Computed values

| Compound | System | Functional | Remark | Absolute IR intensity A per cell (E-field perpendicular to the surface) [km/mol] |
|---|---|---|---|---|
| hydroxylated α-cristobalite SiO$_{2}$(101) (single silanols, 4.9 OH/nm²) | band of the O-H stretch of weakly hydrogen-bonded OH bonded to Si (one mode per cell) at the reacting site after the step O-H* + Si(nPr)(OMe)3 → O-Si(OMe)3* + C3H8, 1.6 nm² per periodic cell | r2SCAN+rVV10 | not checked against measurements; the product may have lower forms | 8.6 |